Calculated properties

crystal, space group, theory, result
Mg8Ni2Rh intermetallic, C2/m, r2SCAN, worst-axis ρ_0λ 18.2 ×10⁻¹⁶ Ω m²
Ce6Pd12In5 intermetallic, P63/mcm, r2SCAN, mean Ce Bader volume 20.3 Å3; mean Pd Bader volume 21.4 Å3; mean In Bader volume 20.0 Å3
Hf2Ni2Be15, R-3m, r2SCAN, atomic volume 9.5 Å³ per atom
RhAu2In2Bi2 intermetallic, C2/m, r2SCAN, atomic volume 23.9 Å³ per atom
Ni9Al3C (nickel aluminum carbide), P4/mmm, r2SCAN, g(E_F) 0.57 per eV per atom
Ca3MgZn3 intermetallic, P21/m, r2SCAN, imaginary dielectric function ε_2 (interband only) at 0.5 eV 108; imaginary dielectric function ε_2 (interband only) at 0.75 eV 48; imaginary dielectric function ε_2 (interband only) at 1 eV 26; imaginary dielectric function ε_2 (interband only) at 1.25 eV 19; imaginary dielectric function ε_2 (interband only) at 1.5 eV 14; imaginary dielectric function ε_2 (interband only) at 2 eV 8.1
Rh2TaSi (rhodium tantalum silicide), I4/mmm, r2SCAN, unscreened Drude ħω_p 4.46 eV; minimum unscreened plasma energy over polarizations 4.30 eV; lowest plasmon energy ħω_pl 17.03 eV; solar-weighted absorptance of an optically thick sample 46 %; light transmittance τ_v of a 10 nm layer 20 %; hyperbolic bandwidth 0.00 eV
C3N, Cmmm, r²SCAN+rVV10, electric field gradient V_zz at N -11.5 ×10²¹ V/m²; electric field gradient asymmetry η at the nitrogen nucleus 0.01; abs(C_Q) for N 5.67 MHz; max. NQR freq. (N) 4.27 MHz